With HSE06 on r²SCAN+rVV10 geometries, we obtain for monoclinic (P21/c) Hf0.5Zr0.5O2 with La on 6.25% and Si on 3.12% of cation sites and compensating vacancies on 1.56% of O sites (0 GPa, Zr15Hf14La2SiO63 quasirandom supercell, single configuration) (remark: not checked against measurements) an energy relative to the polar Pca21 phase of -44.6 meV per formula unit. Calculations on H2 adsorbed on a full inhibitor layer of (dimethylamino)trimethylsilane (bound by SiMe3(NMe2) + H* → SiC3H9* + C2H7N; 2.7 per nm²) on amorphous Al2O3 with 7.2 OH per nm² (1.11 nm² cell, gas at 10 Pa) with transition-state theory on rev-vdW-DF2//r²SCAN+rVV10 (remark: r2SCAN+rVV10 missed its lab check on layers' densities and losses; one patch of a glass that a learned potential made; the slab has a lower form) yield a log10 of the equilibrium fractional coverage by the intact molecule, ignoring reactions (250 °C) of -7.0. Calculations on Al0.75Sc0.25N with 8.33% cation-site Ga doping in the layered-hexagonal (h-BN-type) phase, layers held planar (pinned to the wurtzite polymorph's (0001) surface mesh, biaxial in-plane strain of +1%, cation disorder from a single Al32Sc12Ga4N48 SQS) with r²SCAN+rVV10 yield an effective coordination number of Al of 3.7, a mean bond length of Al of 1.873 Å, an effective coordination number of Ga of 3.5, a mean bond length of Ga of 1.892 Å, an effective coordination number of Sc of 4.5 and a mean bond length of Sc of 2.053 Å. Calculations on substitutional S on the Se site in freestanding 1T-SnSe2 monolayer with r²SCAN+rVV10 + SOC (remark: such values missed their lab check) yield a transition level above valence band (+2/0) of -0.48 eV, a transition level below conduction band (+2/0) of 1.55 eV and a transition level relative to the vacuum level (+2/0) of -6.77 eV. With LAK on r²SCAN geometries, we obtain for an O atom (bonded to 2 Ga and 1 Zn at 1.82 to 1.96 Å) in low-density a-InGaZnO4 (ρ = 5.53 g/cm³) (pristine, quenched model 8) (remark: such values missed their lab check; a learned potential made the glass) a quadrupole coupling C_Q of ¹⁷O of 3.96 MHz. With RPBE//rev-vdW-DF2, we obtain for the Ru(0001) surface reaction cyclo[CH2CH2CH2CHCH2CH2CHCH]* → 1,5-cyclooctadiene* + H* (cod: 1,5-cyclooctadiene) an activation barrier from the adsorbed reactant of 0.65 eV. Calculations on the reaction of Ni(tmeda)Cl2* with AlCl2* to form Ni(tmeda)Cl* and AlCl3* on Al/Ni-terminated NiAl(110) (tmeda: tetramethylethylenediamine) with harmonic transition-state theory on RPBE//rev-vdW-DF2 (remark: the saddle is only one stage's, and another may be higher; DFT didn't follow the whole path) yield a log10 of the backward rate constant in s⁻¹ (300 °C, per site at unit coverages) of 2.4. With DFT-r2SCAN, we obtain for platinum impurity atoms dissolved in titanium carbide (space group No. 225) (rich limits from the elemental reference phases or the onset of spontaneous vacancy formation, neglecting secondary compound phases) (remark: not checked against measurements) an equilibrium activation energy of diffusion as an interstitial, from its most stable site (Ti-rich) of 6.43 eV and an equilibrium activation energy of diffusion as an interstitial, from its most stable site (C-rich) of 7.23 eV. Calculations on the reaction Hf(NMe2)4 → Hf(NMe2)3* + NMe2* (dissociative adsorption) on clean Al(111) (cell cross-section 1.10 nm² parallel to the surface) with r²SCAN+rVV10 (remark: crowded by its periodic images; the saddle covers only part of the step; the saddle may be that of another motion) yield a Hf-N distance at the transition state (a bond that the reaction breaks) of 4.49 Å and a lower bound on the transition state's imaginary frequency of 74 cm-1. With PBEsol ΔSCF on r²SCAN+rVV10 geometries, we obtain for a C atom (in C9H24HfN3; bonded to 3 H and C; one of 3 alike) of the adsorbed product of the step O-H* + Hf(NEtMe)4 → O-Hf(NEtMe)3* + HNEtMe on OH- and H-passivated Ge(100)-2×1 (one of each per dimer, OH lining one side of the row and H the other) (coverage = 0.78/nm2) (remark: its lab check passed, but had no case like this; the product may have lower forms) a core-level C 1s binding energy (from the vacuum level of the adsorbate-free surface, calibrated to one measured line) of 289.63 eV. Calculations on a Ru atom (in C7H10Ru; bonded to H and 5 C, and to 2 Si of the surface) of the adsorbed product of the step Si-H* + Ru(EtCp)(dmpd) → Si-Ru(EtCp)* + Hdmpd (dmpd = 2,4-dimethylpentadienyl) on hydrogen-passivated Si(100)-2×1 surface with a single H on every dimer atom (coverage = 0.85/nm2) with r²SCAN ΔSCF on r²SCAN+rVV10 geometries (remark: not checked against measurements; the product may have lower forms; less sure, as electrons probably drifted into a level that the hole pulls down; less sure for a transition metal in a compound) yield a core-level Ru 3d5/2 binding-energy shift (relative to Ru bonded to 10 C in gaseous Ru(EtCp)(dmpd)) of -0.91 eV and a final-state (screening) part of the Ru 3d5/2 shift (relative to Ru bonded to 10 C in gaseous Ru(EtCp)(dmpd)) of -1.83 eV. With RPBE + Boltzmann transport, we obtain for ThCr2Si2-type Ir2Si2Y (remark: the same calculation in r2SCAN missed its lab check) a phonon-limited resistivity at 673 K (along a) of 58.5 μΩ cm, a phonon-limited resistivity at 673 K (along c) of 26.5 μΩ cm and a phonon-limited resistivity at 673 K (averaged over directions) of 41.7 μΩ cm.